Calculated properties

crystal, space group, case, theory, remark, electron-phonon resistivity at 300 K [μΩ·cm], measured
BaSr3Pd, I4mm, -, PBEsol, doubtful, 44.1, -
SrAuAl3, I4mm, -, PBEsol, -, 13.1, -
VMoN2, Pnnm, -, PBEsol, -, 22.6, -
Ti4ZnC2S, P-6m2, -, PBEsol, -, 34.9, -
ordered Hf0.5Zr0.5Zn, P4mm, -, PBEsol, -, 30.9, -
ordered W0.5Mo0.5GeSi, Cm, -, PBEsol, -, 19.0, -
CaPdRhGe2, I-4m2, -, r2SCAN, -, 25.0, -
HfIrRhNi, Pmmm, -, PBEsol, -, 13.9, -
Nb3Mo3IrAl, R3, -, PBEsol, doubtful, 225.0, -
YNb2Al4, I4/mmm, -, r2SCAN, -, 25.5, -
CaPtGaAl2, I4mm, -, r2SCAN, -, 12.2, -
Ta2Zr2VN5, P-6m2, on the lattice of Ta2Nb2VN5, r2SCAN, -, 36.6, -
ZrTa5Pt2, P-4m2, on the lattice of TiTa5Pt2, r2SCAN, -, 102.1, -
MgLaNi2Si2, P-3m1, -, r2SCAN, doubtful, 40.3, -
Ru3CdAl4, Pmmm, -, r2SCAN, -, 9.4, -
Y2LaCu, P4mm, -, PBEsol, doubtful, 87.3, -
Ti6InSb2, P-62m, -, r2SCAN, doubtful, 65.2, -
TaNbAu, P4/nmm, -, PBEsol, -, 21.5, -
RuAu3, Pm-3m, on the lattice of RuPt3, r2SCAN, -, 18.9, -
BaCu, Cmcm, -, PBEsol, -, 31.2, -
HfGa2Al, I4/mmm, on the lattice of TaGa2Al, r2SCAN, -, 9.6, -
LaIr2Al2, I4/mmm, -, PBEsol, -, 19.4, -
Ru3Rh2Pt, P3m1, -, r2SCAN, -, 13.1, -
Ta2N, P-31m, -, r2SCAN, -, 29.8, Ta2N (hexagonal): resistivity = 263 μΩ cm
HfAgPtZn, I-4m2, on the lattice of HfRhPtZn, r2SCAN, -, 30.0, -
ordered Ba0.5Sr0.5GaGe, P4mm, -, PBEsol, -, 33.5, -
Pd2NiAl3, P4/mmm, -, PBEsol, -, 8.3, -
Pt2CdCu, P4/mmm, -, r2SCAN, -, 4.1, -
CuSc2InN, P4/mmm, -, r2SCAN, -, 20.3, -
Zr3NbAl2C2, P3m1, -, r2SCAN, -, 38.1, -
NiZnGa, P42/mmc, -, PBEsol, -, 7.3, -
Ta2VCN2, Cm, -, r2SCAN, -, 37.7, -